Simulation summary

γ-InSe, Fe interstitial (Fe_i) by r²SCAN+rVV10 → iron Bader net charge at a total defect charge of +2 1.06 e, iron Bader net charge at a total defect charge of +1 0.77 e, iron Bader net charge at a total defect charge of 0 0.00 e
rhombohedral (R3m) InGaZnO4 in which 1.56% of the O is replaced by Se ([Se] = 7.7×10²⁰ cm⁻³), Ga and Zn each in their own layers, supercell of neutral dopants, 3m dopant site with 1 Ga and 3 Zn nearest neighbors, lattice constants from undoped r2SCAN, SOC not included by LAK on r²SCAN geometries (remark: not checked against measurements; another form is close in energy, and other methods may prefer it) → M_rms·V_cell for dopant scattering of electrons (q = 0.60 Å⁻¹, states 1.09 eV from Ec) 13 eV Å³